According to GGA-PBEsol, the band of the O-H stretch of weakly hydrogen-bonded OH bonded to Al and Si (one mode per cell) at the reacting site before the step Al-O-H* + Hf(NMe2)4 → Al-O-Hf(NMe2)3* + HNMe2 (earlier: AlMe3 monomer binds at O-H and loses Me as CH4, then H2O replaces the grafted group's Me with OH, releasing CH4 (twice)) on α-cristobalite SiO2(101) surface with 4.9 single silanol groups per nm² (supercell cross-section 1.6 nm²) (remark: not checked against measurements) has an infrared band strength per cell for out-of-plane polarisation of 0.0 km/mol.
According to GGA-PBEsol, the band of the umbrella of CH3 bonded to Si (one mode per cell) at the reacting site after the step Ga(CH3)3(g) → Ga(CH3)2* + CH3* (at two bonded surface atoms (bare Si and bare Si)) on otherwise H-covered Si(110) (1.3 nm² cell) (remark: not checked against measurements; the product may have lower forms) has an infrared band strength per cell for out-of-plane polarisation of 5.0 km/mol.